First-principles data

compound	symmetry	theory	K0 [GPa]
SrTi₂O₅	Cmcm, No. 63	r2SCAN	148
ZnCN₂	I4̄2d, No. 122	r2SCAN	79
MgRu₄Sn₃	I4/mmm, No. 139	r2SCAN	184
ScMgB₄	Immm, No. 71	r2SCAN	175
Sc₃CuAl₃Sn₂	P6̄2m, No. 189	r2SCAN	86
Y₃Rh₅B₂	P4/mbm, No. 127	r2SCAN	155
Ag2MgGaS4	I-4	r2SCAN	63
Sc5Ru4Au	P4/mmm	r2SCAN	143
HfFeSi	P6̄2m, No. 189	r2SCAN	156
TlV₅S₈	Cm, No. 8	r2SCAN	66
W2Te3Se	P-6m2	r²SCAN+rVV10	43
TiRhSi₂	Pnma, No. 62	r2SCAN	171
Pd₂Ga₂Al	P3̄m1, No. 164	r2SCAN	133
RbAuTe₂	P4/mbm, No. 127	r²SCAN+rVV10	22
Ti₅SnSb₂	I4/mcm, No. 140	r2SCAN	123
FrGdO₂	P6₃/mmc, No. 194	r2SCAN	81
Ta₂GaB	P6₃/mmc, No. 194	r2SCAN	187
YSc₂Ir₃	P4/mmm, No. 123	r2SCAN	164
C9H9ClCuN5	P-1	r²SCAN+rVV10	22
MnUF₆·3H₂O	C2/c, No. 15	r²SCAN+U	51
SrAuZn₂Sn	I4mm, No. 107	r2SCAN	64
YRhBi	P6̄2m, No. 189	r2SCAN	105
ScTiPd₆	P4/mmm, No. 123	r2SCAN	177
LaYNi₄In₂	Pmm2, No. 25	r2SCAN	90